Calculated properties

formula	case	method	remark	result
amorphous HfO2 surface with an OH density of 6.7 nm⁻²	tetrakis(dimethylamido)hafnium adsorbed on a full inhibitor layer of 1-hexyne (bound by BuCCH + OH* → C6H9* + H2O; 5.0 per nm²), cell footprint 1.19 nm²	transition-state theory on optB88-vdW//r²SCAN+rVV10	not checked against measurements; one patch of a glass that a learned potential made; with estimated vibrations	Arrhenius activation energy Ea,des for desorption of the intact molecule, T = 250 °C 0.95 eV; 150 °C rate constant for desorption as the intact molecule, as log10(k/s⁻¹) 7.7; 250 °C rate constant for desorption as the intact molecule, as log10(k/s⁻¹) 9.9; 350 °C rate constant for desorption as the intact molecule, as log10(k/s⁻¹) 11.4
α-cristobalite SiO2(101) with 4.9 Si-H per nm²	RuO4 adsorbed, 1.63 nm² cell	transition-state theory on HSE06-D3(BJ)//r²SCAN+rVV10	not checked against measurements; a lower, reacted state exists	Arrhenius activation energy Ea,des for desorption of the intact molecule, T = 250 °C 0.27 eV; 150 °C rate constant for desorption as the intact molecule, as log10(k/s⁻¹) 11.7; 250 °C rate constant for desorption as the intact molecule, as log10(k/s⁻¹) 12.4; 350 °C rate constant for desorption as the intact molecule, as log10(k/s⁻¹) 12.8; 450 °C rate constant for desorption as the intact molecule, as log10(k/s⁻¹) 13.1